DFT results

| formula | space group | case | method | remark | principal component of A(¹⁷O) with the smallest absolute value [MHz] | ¹⁷O A-tensor eigenvalue of intermediate magnitude [MHz] | largest-magnitude principal value of the ¹⁷O hyperfine tensor [MHz] | core correction A_1c to the ¹⁷O Fermi-contact hyperfine coupling [MHz] |
|---|---|---|---|---|---|---|---|---|
| alpha-quartz SiO2 | P3221 | interstitial Pt, charge -1, spin 1/2, about C1 symmetry, nucleus: O with 2 Si at 1.61 to 1.64 Å, 3.12 Å from the atom with the most spin | hybrid DFT (HSE06) | this charge is never the stable one | -34.6 | -34.7 | -42.8 | 1.38 |
| monoclinic HfO₂ | - | Ni at the Hf position, charge 0, spin 1, about C1 symmetry, nucleus: O with 1 Ni at 2.18 Å and 2 Hf at 2.21 to 2.25 Å, 2.18 Å from the atom with the most spin | hybrid DFT (HSE06) | the ground state is unsure | 9.45 | 24.8 | -173 | 59.5 |
| ordered Hf₀.₅Zr₀.₅O₂ | #7 | Ga at the Hf position, polar orthorhombic phase, Hf and Zr in alternate (001) planes, charge -2, spin 1/2, about C1 symmetry, nucleus: O with 2 Zr at 2.06 to 2.16 Å and 1 Hf at 2.09 Å, 2.67 Å from the atom with the most spin | hybrid DFT (HSE06) | this charge is never the stable one | -32.8 | -32.9 | -43.4 | 2.07 |
| sapphire (Al₂O₃) | - | La at the Al position, charge +1, spin 1/2, about C1 symmetry, nucleus: O with 4 Al at 1.86 to 1.98 Å, 2.59 Å from the atom with the most spin | hybrid DFT (HSE06) | - | 1.36 | 1.39 | -11.8 | 3.45 |